rev-vdW-DF2 gives the band of the rock of CH3 bonded to Si (mixed with the wag of SiH2 bonded to C and Si; 2 modes per cell) at the reacting site after the step SiH3CH3(g) → SiH2CH3* + H* (at an adatom and the nearest rest atom (bare Si and bare Si)) on clean Si(111)-2×2 with adatoms (cell covering 1.5 square nanometres) (remark: not checked against measurements; the product may have lower forms) an IR intensity per cell with the field normal to the surface of 73 km/mol.
DFT-PBEsol predicts that the band of the O-H stretch of weakly hydrogen-bonded OH bonded to Si (one mode per cell) at the reacting site after the step O-HfCl3* + H2S → O-HfCl2(SH)* + HCl (earlier: HfCl4 binds at O-H and loses Cl as HCl) on α-cristobalite SiO2(101) with 4.9 single silanols per nm² (1.6 nm² cell) (remark: not checked against measurements; the product may have lower forms; rough, from few k-points) has an IR intensity per cell summed over both in-plane directions of 1500 km/mol.